Simulation summary

Mg-Pd-Ag compound Mg4PdAg2 in R-3m, Hg atom occupying an Ag lattice site, 1 in 8 by HSE06 hybrid DFT -> density of states within about 0.4 eV of the Fermi level 0.281 states/eV per atom
Ti9InAl2 in P4/mmm, neutral Ti vacancy (site 2 of 4), 24-atom cell by DFT (PBEsol) -> density of states within about 0.4 eV of the Fermi level 1.226 states/eV per atom
PoSe3 in Im-3m, In substituting for Po, 1 in 16 by optPBE-vdW (remark: doubtful: the k-mesh, or the interpolation on it, may be too coarse) -> density of states within about 0.4 eV of the Fermi level 0.496 states/eV per atom
A15 trichromium silicide, Sn atom occupying a Cr lattice site, 1 in 24 by TM -> density of states within about 0.4 eV of the Fermi level 0.729 states/eV per atom
zeta′-Au5Sn, In atom occupying a Sn lattice site, 1 in 4 by r2SCAN meta-GGA -> density of states within about 0.4 eV of the Fermi level 0.270 states/eV per atom
Mo-Rh compound MoRh2 in Cmcm by r2SCAN meta-GGA -> density of states within about 0.4 eV of the Fermi level 0.756 states/eV per atom
La-Zn-Al compound La2Zn5Al3 in P-4m2, neutral He interstitial defect, 30-atom cell by r²SCAN+SOC -> density of states within about 0.4 eV of the Fermi level 0.358 states/eV per atom
Nb-Ni-Cu compound Nb2Ni9Cu in P4/mmm by r2SCAN meta-GGA -> density of states within about 0.4 eV of the Fermi level 0.676 states/eV per atom
HfTa2MoC4 in I-4m2, Sn substituting for Ta (site 1 of 2), 10% Sn by HSE06 hybrid DFT -> density of states within about 0.4 eV of the Fermi level 0.256 states/eV per atom
A15 AuTa3, Hf atom occupying a Ta lattice site, 1 in 24 by AM05 (remark: doubtful: the average over energy may be far from the value at the Fermi level itself, and can even change the other way) -> density of states within about 0.4 eV of the Fermi level 1.094 states/eV per atom
G-phase Al16Ni7Ti6 by HSE06 hybrid DFT -> density of states within about 0.4 eV of the Fermi level 0.261 states/eV per atom
Sr-Ca-Al compound Sr3CaAl8 in P3m1, Na atom occupying a Sr lattice site (next to 12 Al and 4 Sr), 1 in 9 by mBEEF (remark: doubtful: the cell isn't fully relaxed) -> density of states within about 0.4 eV of the Fermi level 0.441 states/eV per atom
Hf4InGa in P4/mcc, neutral In vacancy, 24-atom cell by HSE06 hybrid DFT -> density of states within about 0.4 eV of the Fermi level 0.676 states/eV per atom
hafnium tungsten ruthenium carbide HfWRuC in P-6m2, Mo atom occupying a W lattice site, 1 in 8 by OFR2 -> density of states within about 0.4 eV of the Fermi level 0.546 states/eV per atom
Hf4PtSe6Te4 in P3m1, neutral vacancy on the Se sublattice (site 2 of 6), 45-atom cell by HSE06+D3(BJ) -> density of states within about 0.4 eV of the Fermi level 0.220 states/eV per atom
Ti5Te in Cmmm, neutral O interstitial, 36-atom cell by BEEF-vdW -> density of states within about 0.4 eV of the Fermi level 1.264 states/eV per atom
lanthanum iridium telluride La6IrTe2 in P-62m by vdW-DF2 -> density of states within about 0.4 eV of the Fermi level 1.247 states/eV per atom
Al3Ga3P5Sb in P3m1, Zn atom occupying an Al lattice site (site 1 of 3), 1 in 9 by DFT (PBEsol) -> density of states within about 0.4 eV of the Fermi level 0.052 states/eV per atom
nickel indium telluride Ni5InTe in P4/mmm, Se atom occupying a Te lattice site, 1 in 4 by r2SCAN meta-GGA -> density of states within about 0.4 eV of the Fermi level 0.591 states/eV per atom
Sr-Mg-Pt-Ga compound SrMgPtGa2 in C2, Ba atom occupying a Sr lattice site, 1 in 5 by r2SCAN meta-GGA -> density of states within about 0.4 eV of the Fermi level 0.465 states/eV per atom
Nb-Mn-Al compound Nb2Mn3Al in P63/mmc, Ta atom occupying a Nb lattice site, 1 in 12 by DFT (PBEsol) -> density of states within about 0.4 eV of the Fermi level 1.164 states/eV per atom, spin polarisation near the Fermi level 39.86 %, net spin moment of the cell 10.44 μB, largest spin moment on one atom 0.721 μB
HfSe3TeZr in P-3m1, Br atom occupying a Se lattice site (site 1 of 3), 1 in 18 by HSE06+D3(BJ) -> density of states within about 0.4 eV of the Fermi level 0.208 states/eV per atom
NiAs-type aluminum arsenide, Cu atom occupying an Al lattice site, 8.33% Cu by PBEsol+D3 -> density of states within about 0.4 eV of the Fermi level 0.336 states/eV per atom
Hf3Ta2S2Se8 in P1, I substituting for Se (site 1 of 8), 1 in 16 by r2SCAN meta-GGA -> density of states within about 0.4 eV of the Fermi level 0.227 states/eV per atom
tungsten diphosphide (WP2) in Cmc21, Zr atom occupying a W lattice site, 1 in 12 by r²SCAN+SOC -> density of states within about 0.4 eV of the Fermi level 0.189 states/eV per atom
Al4Rh2Ru4TaTi in I4mm by DFT-LDA -> density of states within about 0.4 eV of the Fermi level 0.352 states/eV per atom
Au-Ag-In-Sn compound Au4Ag5InSn2 in P3m1 by r2SCAN meta-GGA -> density of states within about 0.4 eV of the Fermi level 0.294 states/eV per atom
La3Ir7Pt2 in C2/m by DFT (PBEsol) -> density of states within about 0.4 eV of the Fermi level 0.803 states/eV per atom
Ir-In compound IrIn2 in Fm-3m, neutral In interstitial, 24-atom cell by optB88-vdW -> density of states within about 0.4 eV of the Fermi level 0.419 states/eV per atom
Ag3CuHf4Mg4Zn4 in P-43m by optB86b-vdW (remark: doubtful) -> density of states within about 0.4 eV of the Fermi level 0.381 states/eV per atom
Pt-Al compound Pt2Al3 in P-3m1, Ti atom occupying a Pt lattice site, 1 in 18 by r²SCAN-L -> density of states within about 0.4 eV of the Fermi level 0.286 states/eV per atom
D022 vanadium trialuminide in I4/mmm, Gd atom occupying a vanadium lattice site, 1 in 9 by r2SCAN meta-GGA -> density of states within about 0.4 eV of the Fermi level 0.283 states/eV per atom, spin polarisation near the Fermi level -15.14 %